DFT results

At the LDA level, a sheet of WPI (remark: doubtful) shows a work function of 3.30 eV.
According to LDA, a sheet of NbZrSnSe6 has a work function of 5.70 eV.
According to LDA, a free-standing 2D crystal of TiSeTe (on the lattice of HfSeTe) (remark: doubtful) has a work function of 5.12 eV.
According to HSEsol, a free-standing 2D crystal of Ga₂SeTe₂ (remark: doubtful: this k-mesh is coarse for a metal) has a work function of 5.24 eV.
At the r2SCAN level, a free-standing 2D crystal of TaMoSeTe₃ (+2% uniaxial strain in its plane, at right angles to a shortest lattice vector) (remark: doubtful) shows a work function of 5.08 eV.
At the PBEsol level, a free-standing 2D crystal of Ta₂PdSe₆ (-1.6% uniaxial strain in its plane, at right angles to a shortest lattice vector) shows a work function of 5.13 eV.
According to PBEsol, a free-standing 2D crystal of TaMoSe₄ has a work function of 5.47 eV.
At the PBE level, a sheet of TaWS4 shows a work function of 5.81 eV.
According to LDA, a free-standing 2D crystal of VNi₃Te₈ (+0.75% biaxial strain in its plane) has a work function of 4.68 eV.
At the r2SCAN level, a free-standing 2D crystal of ReSeTe shows a work function of 4.18 eV.
At the optB86b-vdW level, a free-standing 2D crystal of Ti₃SnS₈ shows a work function of 6.14 eV.
According to LDA, a free-standing 2D crystal of MoReSe₃S (+1.2% uniaxial strain along a shortest lattice vector) has a work function of 4.45 eV.
At the optB86b-vdW level, a free-standing 2D crystal of CuSnO₂ (+1.6% uniaxial strain in its plane, at right angles to a shortest lattice vector) (remark: doubtful) shows a work function of 5.47 eV.
According to LDA, a free-standing 2D crystal of Ga₂Se₂Te (on the lattice of Sb2Se2Te) (remark: doubtful) has a work function of 5.66 eV.
According to PBE, a free-standing 2D crystal of PbHfNP (remark: doubtful) has a work function of 4.63 eV.
According to PBEsol, a free-standing 2D crystal of VFeI₆ has a work function of 5.44 eV.